DFT results

Si(100)-(2×1) surface with two Cl per dimer (one on each atom) versus an amorphous SiO<sub>2</sub> surface with 4.1 OH sites per nm², initial uptake of SiCl4 with no inhibitor, precursor at 10 Pa
functional: transition-state theory on r²SCAN+rVV10 (no better than guessing on published processes)
remark: this method missed its lab check on sticking probabilities; first steps on ideal surfaces, not a film's selectivity; one patch of a glass that a learned potential made; the reference surface relaxed to a lower form; the slab has a lower form; this approach missed its lab check on selectivity
log10 of the ratio of the uptake rate on Cl-terminated Si to that on SiO<sub>2</sub> at 400 °C: -23.0